{"formula": "CaSbTe3", "sg": "R-3", "xc": "HSE06+D3(BJ)", "theoretical bandgap energy [eV]": 1.48}
{"formula": "CsZnP", "sg": "#187", "case": "uniaxial strain ε = -1.6% along [1-100]", "xc": "vdW-DF2", "hole effective mass (harmonic mean over directions) [m_e]": 0.215, "energy relative to the unstrained structure [meV atom⁻¹]": 1.725, "stress along the uniaxial loading direction (positive for tension) [GPa]": -1.148}
{"formula": "H5AsCl2", "sg": "#44", "xc": "r²SCAN+D3(BJ)", "average volume per atom [Å³/atom]": 19.0}
{"formula": "CaZnGe2O6", "sg": "#148", "xc": "MACE-MPA-0 (machine-learned potential)", "elastic modulus C44 [GPa]": 27.13, "ν_H": 0.291, "longitudinal sound speed in the polycrystalline material [km/s]": 6.214, "aggregate shear-wave velocity V_S [km/s]": 3.376, "θ_D from elastic constants [K]": 479.2}
{"formula": "Zn3SnSi2O8", "sg": "C2/m", "xc": "SevenNet-l3i5 (machine-learned potential)", "bulk modulus [GPa]": 67}
{"formula": "C8H7BrO2Ru", "sg": "#2", "xc": "r²SCAN+rVV10", "ΔE_f [eV/atom]": -0.30}
{"formula": "NbRu5Si4", "sg": "P4/mmm", "xc": "r²SCAN+SOC", "density of electronic states g(E) within roughly 0.2 eV on either side of the Fermi level [states/eV per atom]": 0.356}
{"formula": "Sb2S7", "sg": "#2", "case": "-3% equibiaxial strain in (001)", "xc": "r²SCAN+D3(BJ)", "a-axis length [Å]": 6.437, "lattice parameter b [Å]": 6.453, "c-axis lattice parameter [Å]": 11.06, "calculated density [g/cc]": 3.427, "nearest-neighbor distance averaged over all atoms [Å]": 2.252, "smallest first-neighbour distance of antimony [Å]": 2.356}
{"formula": "RuIrO4", "sg": "#65", "xc": "rSCAN", "average volume per atom [Å³/atom]": 10.6}
{"formula": "MgGaSiN3", "sg": "#9", "xc": "r²SCAN", "remark": "doubtful", "hole effective mass (harmonic mean over directions) [m_e]": 1.302}
{"formula": "CoAl2SO8", "sg": "#65", "case": "-1.6% equibiaxial strain in (001)", "xc": "PET-OMat-S (machine-learned potential)", "average volume per atom [Å³/atom]": 8.5}
{"formula": "C7H7NO2S4", "sg": "#14", "case": "at 2 GPa", "xc": "HSE06+D3", "theoretical bandgap energy [eV]": 2.10}
{"formula": "Sc6SnGeSe4", "sg": "C2/m", "xc": "r²SCAN", "mean distance between the selenium site and the 6 closest atoms [Å]": 2.788}
{"formula": "CrSbF6", "sg": "#148", "xc": "GW (G0W0 from HSE06)", "theoretical bandgap energy [eV]": 6.01}
{"formula": "MgHfNi4", "sg": "#216", "xc": "r²SCAN", "bulk modulus [GPa]": 172}
{"formula": "BiCrCl6", "sg": "C2", "case": "spins 120° spiral", "xc": "rVV10", "magnetic moment [μ_B/atom]": 0.00}
{"formula": "NiAl2", "sg": "C2/m", "case": "+1.5% biaxial strain in the (100) plane, other dimensions held", "xc": "r²SCAN", "density of electronic states g(E) within roughly 0.2 eV on either side of the Fermi level [states/eV per atom]": 0.377, "energy relative to the unstrained structure [meV atom⁻¹]": 5.326, "mean in-plane stress (negative in compression) [GPa]": 4.278}
{"formula": "Cd3MgS3Te", "sg": "#156", "case": "at 4 GPa", "xc": "HSE06", "theoretical direct gap E_g,dir [eV]": 1.134}
{"formula": "In3Al2Sb2As3", "sg": "Imm2", "xc": "PET-MAD-S 1.6+D3(BJ) (machine-learned potential)", "average volume per atom [Å³/atom]": 28.1}
{"formula": "MgAl2SnO6", "sg": "#146", "xc": "SevenNet-l3i5 (machine-learned potential)", "average volume per atom [Å³/atom]": 10.1}
{"formula": "CdHg2Zn2S5", "sg": "C2221", "case": "on the lattice of MgHg2Zn2S5", "xc": "GGA-PBEsol", "hole effective mass (harmonic mean over directions) [m_e]": 0.207}
{"formula": "Zn4SSe2Te", "sg": "P-4m2", "xc": "ωB97X", "theoretical direct gap E_g,dir [eV]": 6.745}
{"formula": "SiGe", "sg": "#115", "xc": "PET-OMat-S (machine-learned potential)", "bulk modulus [GPa]": 72}
{"formula": "PuPt2Si2", "sg": "P4/nmm", "case": "+1% biaxial strain in the (001) plane", "xc": "GGA-PBEsol", "remark": "not the ground state", "density of electronic states g(E) within roughly 0.2 eV on either side of the Fermi level [states/eV per atom]": 2.222, "spin polarisation in the vicinity of the Fermi level [%]": 78.99, "maximum local spin moment [μ_B]": 4.945, "energy relative to the unstrained structure [meV atom⁻¹]": 1.779, "mean in-plane stress (negative in compression) [GPa]": 1.641}